With DFT (r2SCAN), we obtain for Zr solute at the Σ5(210)[001] STGB in fcc Cu (substitutional at the most open Cu site, one solute per 0.86 nm²) (remark: this method missed its lab check) a solute segregation energy, referenced to a substitutional site in bulk Cu (negative values favour segregation) of -0.99 eV.